According to r2SCAN meta-GGA, a (10-11)-oriented NbMnSi surface (#189) has a surface formation energy of 2.5 J/m².